Computed values

With SOGGA, we obtain for ZnInGaSe2STe [P1] a reciprocal of the direction-averaged inverse hole effective mass of 0.290 m₀.
Calculations on Na2FeBr4 [Cmmm] with LAK yield a magnetic moment of 0.57 μB per atom.
Calculations on Pb2Cd3SSe4 [Imm2] with HSE06 hybrid DFT yield a theoretical band-gap energy of 1.09 eV.
Calculations on MnV2S6 [C2/m] with HSE06+D3(BJ) (remark: doubtful) yield a theoretical band-gap energy of 0.00 eV.
Calculations on VTaGe4 [C2/m] (P = 5 GPa) with DFT-LDA yield a mean density of states in a window of roughly ±0.2 eV centred on E_F of 0.336 states/eV per atom.
Calculations on GeSn9 [R3m] ((0001) in-plane biaxial strain of +3%) with GFN1-xTB (tight binding) yield a volume per atom of 34.2 Å³ per atom.
With PET-OMat-S (machine-learned potential), we obtain for Mo5RuPtAl [Pmm2] (remark: without LO-TO splitting) a maximum zone-center phonon frequency (no LO-TO splitting) of 350 cm⁻¹.
Calculations on wurtzite BP with DFT-LDA yield a theoretical band-gap energy of 0.79 eV. Experimentally, BP (F-43m) has a band gap of 2.1 eV (indirect).
With DFT-LDA, we obtain for Ga2InNSb2 [Imm2] a mean density of states in a window of roughly ±0.2 eV centred on E_F of 0.087 states/eV per atom.
With DFT (PBEsol), we obtain for Ni6Cu2C [Fm-3m] (remark: without LO-TO splitting) a maximum zone-center phonon frequency (no LO-TO splitting) of 685 cm⁻¹.
With HSE12s, we obtain for SrCuSn2Si [I4mm] (lattice fixed to that of SrPtSn2Si) a lowest zone-center optical phonon frequency (negative if imaginary) of 84.16 cm⁻¹.
With r2SCAN meta-GGA, we obtain for V5Pt [Cmmm] (lattice fixed to that of V5Ni) a mean density of states in a window of roughly ±0.2 eV centred on E_F of 0.758 states/eV per atom.